First-principles data

| Formula | Symmetry | Theory | Result | measured |
|---|---|---|---|---|
| HfZrSiGeO₈ | I4̄m2 | SevenNet-0 (machine-learned potential) | elastic stiffness coefficient c44 75.28 GPa; ω_max(Γ) of the simulation cell 922.7 cm-1; enthalpy of mixing ΔH_mix from the I4̄m2 end members Hf₂SiGeO₈ and Zr₂SiGeO₈ 1.813 meV atom⁻¹; ν_VRH 0.313; polycrystalline P-wave velocity 7.235 km s⁻¹; transverse sound velocity v_t of the polycrystalline aggregate 3.776 km s⁻¹ | - |
| Ti₂Rh₃ | I4/mmm | PET-OMAD-S (machine-learned potential) | elastic stiffness coefficient c44 65.59 GPa; ν_VRH 0.396 | - |
| TaTiWMo₅ | P4₂/mmc | EAM (force field) | elastic stiffness coefficient c44 111.0 GPa; ω_max(Γ) of the simulation cell 304.4 cm-1; enthalpy of mixing ΔH_mix from the P42/mmc end members TaW₂Mo₅ and TaTi₂Mo₅ 7.354 meV atom⁻¹; ν_VRH 0.308; polycrystalline P-wave velocity 5.809 km s⁻¹; transverse sound velocity v_t of the polycrystalline aggregate 3.057 km s⁻¹ | - |
| Ta₂Pt | I4/mcm | EAM (force field) | elastic stiffness coefficient c44 66.77 GPa; ν_VRH 0.361; polycrystalline P-wave velocity 3.983 km s⁻¹; transverse sound velocity v_t of the polycrystalline aggregate 1.857 km s⁻¹; Θ_D (elastic) 238.5 K | - |
| NbMoN | P3m1 | MACE-MPA-0 (machine-learned potential) | elastic stiffness coefficient c44 14.78 GPa; ν_VRH 0.441; polycrystalline P-wave velocity 5.806 km s⁻¹; transverse sound velocity v_t of the polycrystalline aggregate 1.891 km s⁻¹; Θ_D (elastic) 274.8 K | - |
| ScRhCoSi₂ | I4̄m2 | PET-OMat-S (machine-learned potential) | elastic stiffness coefficient c44 71.51 GPa; ν_VRH 0.291; polycrystalline P-wave velocity 6.583 km s⁻¹; transverse sound velocity v_t of the polycrystalline aggregate 3.572 km s⁻¹; Θ_D (elastic) 484.0 K | - |
| La₂O₃ (lanthanum sesquioxide) | R3̄c | DFT (PBEsol) | elastic stiffness coefficient c44 39.34 GPa; ν_VRH 0.327; polycrystalline P-wave velocity 5.078 km s⁻¹; transverse sound velocity v_t of the polycrystalline aggregate 2.574 km s⁻¹; Θ_D (elastic) 332.8 K | La2O3 (P-3m1): Debye temperature = 433 K |
| SrMgZn₂ | R3̄m | MACE-MPA-0 (machine-learned potential) | elastic stiffness coefficient c44 16.09 GPa; ν_VRH 0.277; polycrystalline P-wave velocity 3.708 km s⁻¹; transverse sound velocity v_t of the polycrystalline aggregate 2.061 km s⁻¹; Θ_D (elastic) 230.6 K | - |
| La₃Al₅SnO₁₄ | P321 | MACE-MPA-0 (machine-learned potential) | elastic stiffness coefficient c44 48.99 GPa; ω_max(Γ) of the simulation cell 810.7 cm-1; ν_VRH 0.345; polycrystalline P-wave velocity 6.178 km s⁻¹; transverse sound velocity v_t of the polycrystalline aggregate 3.003 km s⁻¹; Θ_D (elastic) 427.2 K | - |
| Ba2AgSbO6 | I4/m | DFT (r2SCAN) | elastic stiffness coefficient c44 26.24 GPa; ν_VRH 0.330; polycrystalline P-wave velocity 4.994 km s⁻¹; transverse sound velocity v_t of the polycrystalline aggregate 2.518 km s⁻¹; Θ_D (elastic) 343.9 K | - |
| WPd₂Ag | P4/mmm | MACE-MPA-0 (machine-learned potential) | elastic stiffness coefficient c44 66.63 GPa; ν_VRH 0.326 | - |
| Cs2MgI4 | I4/mmm | hybrid DFT (HSE06) | elastic stiffness coefficient c44 3.14 GPa; ν_VRH 0.301; polycrystalline P-wave velocity 2.166 km s⁻¹; transverse sound velocity v_t of the polycrystalline aggregate 1.156 km s⁻¹; Θ_D (elastic) 106.5 K | - |